Calculated properties

We ran r2SCAN on tetragonal ScZrAu2 (P4/mmm) and found that its resistivity times mean free path along worst axis is 12.8 ×10⁻¹⁶ Ω m².

When tetragonal Mn3Ni12Zn (P4/mmm) is calculated with r2SCAN, the resistivity times mean free path along worst axis is 16.4 ×10⁻¹⁶ Ω m² and the spin polarisation of current is 42 %.

When TbFeSi (P4/nmm) is calculated with r2SCAN, the resistivity times mean free path along worst axis is 30.7 ×10⁻¹⁶ Ω m².

When hexagonal AlZr3N2 (P6_3/mmc) is calculated with r2SCAN, the resistivity times mean free path along worst axis is 31.1 ×10⁻¹⁶ Ω m².

We ran r2SCAN on Sr2Pd4Sb3 (Cmce) and found that its resistivity times mean free path along worst axis is 30.4 ×10⁻¹⁶ Ω m².

We ran r2SCAN on tetragonal HoCu2Ge2 (I4/mmm) and found that its resistivity times mean free path along worst axis is 19.0 ×10⁻¹⁶ Ω m².

When hexagonal La3RhIn2Al3 (P-62m) is calculated with r2SCAN, the resistivity times mean free path along worst axis is 53.0 ×10⁻¹⁶ Ω m².

We ran r2SCAN on TiAl (I41/amd) and found that its resistivity times mean free path along worst axis is 25.8 ×10⁻¹⁶ Ω m².

When monoclinic Ba8CuIn2 (C2/m) is calculated with r2SCAN, the resistivity times mean free path along worst axis is 126 ×10⁻¹⁶ Ω m².

When Mg4Al3 (C2/m) is calculated with r2SCAN, the resistivity times mean free path along worst axis is 10.9 ×10⁻¹⁶ Ω m².

We ran r2SCAN on rhombohedral Zr2BiP (R3m) and found that its resistivity times mean free path along worst axis is 165 ×10⁻¹⁶ Ω m².

When monoclinic Ba5PdAu (C2/c) is calculated with r2SCAN, the resistivity times mean free path along worst axis is 101 ×10⁻¹⁶ Ω m² and the spin polarisation of current is 3 %.

We ran r2SCAN on LuSc2Pd4Si4 (Immm) and found that its resistivity times mean free path along worst axis is 29.4 ×10⁻¹⁶ Ω m².

We ran r2SCAN on Mg2Rh3Ga (P-3m1) and found that its resistivity times mean free path along worst axis is 11.9 ×10⁻¹⁶ Ω m².

When Nb11Ru (Immm) is calculated with r2SCAN, the resistivity times mean free path along worst axis is 8.37 ×10⁻¹⁶ Ω m².

We ran r2SCAN on Ca2MgGa3Al4 (P-4m2) and found that its resistivity times mean free path along worst axis is 80.0 ×10⁻¹⁶ Ω m².